{"compound": "Al2PBi", "space_group": "R-3m, rhombohedral", "system": "-2.4% biaxial strain in the (0001) plane", "method": "GGA-PBEsol", "out-of-plane strain normal to (0001) [%]": 2.711}
{"compound": "GeSb2Se2Te2", "space_group": "R-3m", "system": "+1.5% biaxial strain in the (0001) plane", "method": "r²SCAN", "out-of-plane strain normal to (0001) [%]": -1.515}
{"compound": "Cu2InGaO4", "space_group": "P-3m1", "system": "-1.2% biaxial strain in the (0001) plane", "method": "GGA-PBE", "out-of-plane strain normal to (0001) [%]": 0.623}
{"compound": "Bi2FeAlO6", "space_group": "R3, rhombohedral", "system": "+1.5% biaxial strain in the (0001) plane", "method": "GGA-PBE", "out-of-plane strain normal to (0001) [%]": -0.697}
{"compound": "AlBNAs", "space_group": "P-6m2", "system": "-0.5% biaxial strain in the (0001) plane", "method": "PBE+D3(BJ)", "out-of-plane strain normal to (0001) [%]": 0.133}
{"compound": "HgAs2O6", "space_group": "P-31m, trigonal", "system": "+0.75% biaxial strain in the (0001) plane", "method": "GGA-PBEsol", "out-of-plane strain normal to (0001) [%]": -0.742}
{"compound": "In2Al3As5", "space_group": "R3m, rhombohedral", "system": "+1% biaxial strain in the (0001) plane", "method": "DFT-LDA", "out-of-plane strain normal to (0001) [%]": -0.571}
{"compound": "W2Mo2SeTe7", "space_group": "P3m1", "system": "-2% biaxial strain in the (0001) plane", "method": "rev-vdW-DF2", "out-of-plane strain normal to (0001) [%]": 1.044}
{"compound": "ZnS", "space_group": "P3m1", "system": "-3% biaxial strain in the (0001) plane", "method": "GGA-PBEsol", "out-of-plane strain normal to (0001) [%]": 2.019}
{"compound": "In6AlAs4Sb3", "space_group": "R3m, rhombohedral", "system": "+1% biaxial strain in the (0001) plane", "method": "GGA-PBE", "out-of-plane strain normal to (0001) [%]": -0.552}
{"compound": "8H-SiC", "space_group": "P63mc", "system": "+2% biaxial strain in the (0001) plane", "method": "GGA-PBEsol", "out-of-plane strain normal to (0001) [%]": -0.405}
{"compound": "Ga2AlNAs2", "space_group": "P3m1, trigonal", "system": "+0.75% biaxial strain in the (0001) plane", "method": "GGA-PBE", "out-of-plane strain normal to (0001) [%]": -0.377}
{"compound": "Y2Ni2BiSb", "space_group": "R3m", "system": "+3% biaxial strain in the (0001) plane", "method": "GGA-PBEsol", "out-of-plane strain normal to (0001) [%]": -2.116}
{"compound": "InGa3O6", "space_group": "R3", "system": "+1.2% biaxial strain in the (0001) plane", "method": "GGA-PBEsol", "out-of-plane strain normal to (0001) [%]": -0.969}
{"compound": "WMoS2Se2", "space_group": "P3m1, trigonal", "system": "+1.5% biaxial strain in the (0001) plane", "method": "PBE+D3(BJ)", "out-of-plane strain normal to (0001) [%]": -0.527}
{"compound": "α-ditungsten carbide", "space_group": "P-3m1, trigonal", "system": "+0.8% biaxial strain in the (0001) plane", "method": "GGA-PBEsol", "out-of-plane strain normal to (0001) [%]": -0.776}